Calculations on ordered Ba0.5Sr1.5SnO4 [Amm2] with r2SCAN meta-GGA (remark: doubtful: the cell and its end members may not have kept one structure) yield an energy of mixing from Ba2SnO4 and Sr2SnO4 in the I4/mmm structure of 9.021 meV/atom.
Calculations on BaO4SnSr [Cmcm] with DFT (PBEsol) yield an energy of mixing from Ba2SnO4 and Sr2SnO4 in the I4/mmm structure of 10.97 meV/atom.